We ran LAK with a full core hole on r2SCAN geometries on an O atom (neighbours Ga at 1.84 Å (which has 3 O), Zn at 1.94 Å (4 O), Zn at 1.95 Å (4 O), Zn at 2.36 Å (5 O); 3.33 Å from the defect) at an O vacancy (charge 0; the missing O was bonded to 2 Ga and 3 Zn; nearest metals Zn at 1.7 Å, Ga at 1.7 Å, Ga at 2.3 Å, Zn at 2.4 Å and Zn at 2.5 Å) in InGaZnO4 in a low-density amorphous state at 5.53 g/cm³ (remark: such values missed their lab check; a learned potential made the glass) and found that its O K-edge absorption onset shift relative to the same atom without the defect is -0.54 eV and its O K-edge XAS spectral centroid relative to that of the same atom in the absence of the defect is 0.29 eV.